Simulation summary

NbTiN₂ (I4₁/amd), neutral Nb on the Ti site (NbTi), 32 atoms per supercell by GGA-PBEsol -> DOS within ~0.4 eV of EF 0.452 states/eV per atom